orthorhombic GeAsSe(001) with a C-type gadolinium oxide (110) overlayer was studied in r2SCAN+rVV10, where its work of separation equals 0.459 J/m², its shortest distance across equals 1.84 Å and its interface dipole equals -0.952 eV.
Within r2SCAN+rVV10, InOBr on PtSeS is found to have a binding energy of 11.3 meV/Å², a spacing of 3.37 Å and an interface dipole of -0.0455 eV.
the junction between InGaN (In content 12.5%) and InAlN (In content 12.5%), coherently strained to (0001)-oriented GaN was studied in HSE06+SOC, where its electron barrier from the first layer into the second equals 0.987 eV, its computed first layer's gap equals 2.75 eV and its computed second layer's gap equals 4.34 eV.
cubic cadmium selenide (110) with a rhombohedral ZnPtF6(01-12) overlayer was studied in r2SCAN+rVV10, where its work of separation equals 0.377 J/m², its shortest distance across equals 2.21 Å and its interface dipole equals 2.31 eV.
Within r2SCAN+rVV10 with HSE06 band edges, I-42d CuGaS2(110) on P21/m HfS3(001) is found to have a valence offset (film less substrate) of 1.04 eV and a conduction offset (film less substrate) of 1.28 eV.
Within r2SCAN+rVV10, cubic lead telluride (100) with a tetragonal strontium peroxide (001) overlayer is found to have a work of separation of 0.398 J/m², a shortest distance across of 2.92 Å and an interface dipole of -0.375 eV.
Within r2SCAN+rVV10, Fm-3m Au(111) on Cmcm Sr3Sn2O7(001), fit 2 is found to have a shortest distance across of 2.12 Å and an interface dipole of 0.269 eV.
tetragonal NdScSb (I4/mmm) was studied in r²SCAN (remark: 4f moments left out), where its largest atomic moment equals 0.53 μB, its magnetisation equals 0.00 T, its size of the spin polarisation at Fermi level equals 0.00 % and its lead of parallel spins over the best other order equals -9 meV per magnetic atom.
trigonal strontium metaantimonate (10-11) with a fcc palladium(111) overlayer was studied in r2SCAN+rVV10 (remark: this method failed a lab check: work of separation), where its work of separation equals 1.27 J/m².
tetragonal copper(I) sulfide (101) with a cubic yttrium monoselenide (100) overlayer was studied in r2SCAN+rVV10 (remark: this method failed a lab check: work of separation), where its work of separation equals 1.63 J/m².
Within r2SCAN+rVV10 with HSE06 band edges, Ia-3d Y3Al5O12(110) on Fm-3m BaF2(110) is found to have a valence offset (film less substrate) of 3.19 eV and a conduction offset (film less substrate) of 0.599 eV.
Within revTPSS, spinel MgMn2O4 (I41/amd) is found to have a net magnetic moment of 0.00 μB per atom. In experiments on MgMn2O4 (phase not stated), the saturation moment per atom is 0.029 μB (4.2 K, approximate).